MACE-MPA-0 (machine-learned potential) predicts that alpha-aluminum(III) oxide (R3̄c) (-3.6% biaxial strain in the (0001) plane, other dimensions held) has a strain energy of 46.83 meV/atom and an average in-plane stress (σxx + σyy)/2 (tensile > 0) of -25.93 GPa.
SevenNet-0 (machine-learned potential) gives a nanosheet of Mo₃S₄Se₂ (-1% biaxial strain in its plane) a strain energy of 2.988 meV/atom and an average in-plane stress (tensile positive) of -1.632 N/m.
PBEsol gives Ge₃Si₁₁ (R3m) a Debye temperature (elastic) of 535.2 K.
PBE predicts that Co2Ni2SiGe (P3m1) has a mean density of states in a window of roughly ±0.2 eV centred on EF of 0.763 states/eV per atom, a degree of spin polarisation around EF of -16.30 % and a largest on-site spin moment of 0.250 Bohr magnetons.
PBE predicts that ordered CaS₀.₅Se₀.₅ (P6̄m2) (remark: without LO-TO splitting) has a top zone-centre optical mode of 220 1/cm.
PBEsol gives Mo₂CuNiAl₈ (P4/mmm) (-1.2% biaxial strain in the (100) plane) a c-axis lattice parameter of 5.453 Å, a calculated density of 4.332 g/cc, an average nearest-neighbor distance ⟨dNN⟩ of 2.532 Å, a minimum first-shell coordination distance d_min of Al of 2.522 Å, a maximum distance from Al to its first-shell neighbors of 3.127 Å and a lattice strain Δd/d0 of the (100) planes of 1.199 %.
PBEsol gives Y2ScAlO6 (P-6m2) (at 6 GPa) (remark: without LO-TO splitting) a top zone-centre optical mode of 859 1/cm.
PET-OMAD-S (machine-learned potential) gives WPdGe (P4/nmm) a single-crystal elastic constant C11 of 216.8 GPa, a single-crystal elastic constant C12 of 200.6 GPa, a single-crystal elastic constant C13 of 127.9 GPa, a single-crystal elastic constant C33 of 340.2 GPa and a single-crystal elastic constant C44 of -37.24 GPa.
PBEsol gives Cu6GaSn (Pmm2) (+0.8% biaxial strain in the (001) plane) a cell length a of 4.274 Å, a length of lattice vector b of 5.382 Å, a c-axis lattice parameter of 4.538 Å, a calculated density of 9.061 g/cc, an average nearest-neighbor distance ⟨dNN⟩ of 2.572 Å and a minimum first-shell coordination distance d_min of Sn of 2.663 Å.
PBEsol predicts that TiNbMo₂ (Imm2) (+0.8% biaxial strain in the (001) plane) has a cell length a of 3.182 Å, a length of lattice vector b of 4.458 Å, a c-axis lattice parameter of 9.020 Å, a calculated density of 8.636 g/cc, an average nearest-neighbor distance ⟨dNN⟩ of 2.698 Å and a minimum first-shell coordination distance d_min of Ti of 2.740 Å.
MACE-MPA-0 (machine-learned potential) gives Zr3MoC4 (C2/m) (+1.5% uniaxial strain along [001]) a volume of 12.4 Å³ per atom.
PBE gives alpha-trisilicon tetranitride (P31c) (-2.4% biaxial strain in the (10-10) plane) an average in-plane stress (σxx + σyy)/2 (tensile > 0) of -11.58 GPa.
Stillinger-Weber (force field) predicts that Zn₃S₂Se (P3m1) (at 3 GPa) has a lowest zone-centre optic mode frequency (negative when imaginary) of 81.54 1/cm.
PBE gives Nb3MoSe8 (Pmm2) (+1.5% biaxial strain in the (010) plane) (remark: doubtful: the k-mesh, or the interpolation on it, may be too coarse) a mean density of states in a window of roughly ±0.4 eV centred on EF of 0.625 states/eV per atom.
r2SCAN gives CrPO₅ (P4/n) (remark: doubtful: it includes the strain energy of another functional's geometry) a ΔHf of -2.08 eV per atom.
WC predicts that ordered Ge₀.₅Sn₀.₅Se₀.₅Te₀.₅ (R3m) has a ΔHf of -0.30 eV per atom.